Calculated properties

elementary step NHNH* + * → NHN* + H* on Ru(0001) by rev-vdW-DF2 -> nitrogen-hydrogen distance in the activated complex (bond being broken) 1.46 Å, transition-state imaginary-mode wavenumber with immobile slab atoms, sign dropped 1195 cm⁻¹, net Bader charge of the adsorbate at the transition state -0.64 e, E_ZPE(TS) − E_ZPE(IS) -0.20 eV
amorphous 5:1:6 indium-gallium-zinc oxide, O atom (bonded to 2 In and 2 Zn; 2.30 Å from the defect) at an O vacancy holding one H (charge -1; as H on metal; the missing O was bonded to 2 In and 2 Zn; nearest metals In at 1.6 Å, In at 1.9 Å, In at 2.5 Å, Zn at 2.5 Å and Zn at 2.8 Å) by DFT (r2SCAN) (remark: not checked against measurements; a learned potential made the glass; it may ionize in a larger cell; metals trap two of the electrons, and in HSE06 such forms are almost never as stable as charge +1; includes a lasting rearrangement of the glass; without the cell's charged background, about 0.2 eV higher per unit of positive charge; with the core hole its sign may differ) -> initial-state O 1s binding energy relative to the average for oxygen in the defect-free film 0.10 eV, initial-state O 1s core-level binding energy shift relative to the same atom in the defect-free structure 0.24 eV
bixbyite indium oxide, complex of F incorporated on the O sublattice and an O vacancy, most stable configuration on the diffusion path by DFT (r2SCAN) (remark: the pair may not be bound; a rival form or path lies close; an unsure charge correction; not checked against measurements) -> defect relaxation volume in charge state +3 at EF = E_VBM 7.1 Å³, relaxation volume of the defect with charge +3, electron chemical potential at the CBM 23.3 Å³
tetragonal HfO₂:Y,Nb (P42/nmc, 3.12% Y and 3.12% Nb relative to all cations), fully relaxed, single Hf₃₀YNbO₆₄ SQS by hybrid DFT (HSE06) (remark: not checked against measurements) -> tr(ε∞)/3 4.47